{"compound": "TiCr2 on GaAs(100)", "method": "r2SCAN meta-GGA", "specific interfacial energy [J/m²]": 0.35}
{"compound": "Lu5Si3 on Si(100), with segregated Ca", "method": "r2SCAN meta-GGA", "specific interfacial energy [J/m²]": 0.74}